First-principles data

* ScRbO2 in I-42d, (110) surface plane, thickness t = 10.5 Å: r²SCAN theoretical smallest direct gap 3.254 eV
* atokite (SnPd3), Cr-on-Sn substitution, on 1 of 8 sublattice sites: HSE (remark: doubtful: the moment doesn't fit the electron count, so bands are partly filled on this k-mesh) theoretical gap between filled and empty levels 0.000 eV, net spin moment of the cell 3.753 μB, largest spin moment on one atom 3.700 μB
* CuRuYLa in F-43m, (110) surface plane, thickness t = 7.3 Å: r²SCAN density of states within about 0.2 eV of the Fermi level 0.702 states/eV per atom
* NbRb2Br2I4 in C2/m: vdW-DF (remark: doubtful: a missing or small moment may come from starting with too little spin, or none) density of states within about 0.2 eV of the Fermi level 1.130 states/eV per atom
* AlAg5 in P4/mmm, neutral Al-site vacancy, 24 atoms per supercell: rVV10 (remark: doubtful) density of states within about 0.4 eV of the Fermi level 0.317 states/eV per atom
* Ni5Pd3PtFe3 in Pm, neutral antisite Fe on the Pd sublattice (next to 4 Fe, 3 Ni, 3 Pd and 2 Pt), supercell size: 24 atoms, reference: pure elements: GGA-PBEsol formation energy 0.14 eV
* Sc3Pd2Ni in P-3m1: GGA-PBEsol density of states within about 0.4 eV of the Fermi level 0.718 states/eV per atom, shear modulus (Hill average) 44.47 GPa, Young's modulus (Hill average) 119.0 GPa, elastic constant C11 184.1 GPa, elastic constant C12 94.45 GPa, elastic constant C13 89.34 GPa
* AlInSe2 in Cc, (010) surface plane, thickness t = 4.3 Å: DFT-LDA theoretical smallest direct gap 1.587 eV
* Sr2SiGeS6 in Fm-3m: SevenNet-l3i5 (machine-learned potential) (remark: doubtful: the cell and its end members may not have kept one structure) energy of mixing from SrSiS3 and SrGeS3 in the Pm-3m structure -29.66 meV/atom
* Co5FeMn6 in Immm, (001) surface plane, thickness t = 17.8 Å: vdW-DF-C09 net magnetic moment 1.86 μB per atom
* Ga6NiLa2 in Fm-3m, (110) surface plane, thickness t = 12.5 Å: r²SCAN density of states within about 0.2 eV of the Fermi level 0.482 states/eV per atom
* Bi2ZnO6 in P-31m, (11-20) surface plane, thickness t = 8.2 Å: vdW-DF2 theoretical band gap 0.82 eV [expt.: Bi2ZnO6 (P42/mnm): band gap = 1.8 eV (approximate, n-type conductor)]
* AgCuSr2Ba2Sb2 in P-4m2: HSE onset of strong absorption (10 per μm) 0.928 eV, reflectance at 589 nm 34.78 %, refractive index at 589 nm 2.848, extinction coefficient at 589 nm 1.631, refractive index at 193 nm 0.861, extinction coefficient at 193 nm 1.710
* AlW2Ti2C3 in P63mc: HSE formation energy -0.57 eV per atom
* CaCs4F5 in I4/m: HSEsol theoretical band gap 0.00 eV
* In4RhSc5 in P4/mmm, (101) surface plane, thickness t = 12.5 Å: r²SCAN surface energy 1.44 J/m²
* SnAuPd4 in C2/m, (110) surface plane, thickness t = 3.6 Å: r²SCAN mean distance to the nearest neighbour 2.669 Å, distance between the film's outermost nuclei 2.227 Å, shortest distance between two atoms 2.663 Å
* hexagonal delafossite CuScO2, Nb-on-Sc substitution, on 1 of 8 sublattice sites: r²SCAN+rVV10 substitution energy 4.55 eV
* Zr2TiGa2 in P4/mbm, (100) surface, 3.5 Å film: r²SCAN surface energy 2.16 J/m²
* Rh2UGe2 in P4/nmm, (100) surface plane, thickness t = 6.2 Å: HSE03 (remark: not the ground state; doubtful: the cell's symmetry or starting geometry may have kept it from a lower structure) work function 4.01 eV
* CuScGe in P-62m: PET-OMAD-S (machine-learned potential) volume 15.7 Å³ per atom
* In2Ir in Fm-3m, (110) surface plane, thickness t = 4.5 Å: DFT-LDA (remark: doubtful: it includes the strain energy of another functional's geometry) surface energy 1.21 J/m²
* Co2Fe6N in I4/mmm: r²SCAN density of states within about 0.2 eV of the Fermi level 0.428 states/eV per atom, spin polarisation near the Fermi level -10.10 %, largest spin moment on one atom 2.879 μB
* InTi2N in P63/mmc, Sn-on-In substitution, on 1 of 8 sublattice sites: r²SCAN lattice constant a 3.068 Å, lattice constant c 14.02 Å, mean distance from the doped site to its 12 nearest neighbours 3.012 Å, change in volume per atom -0.159 %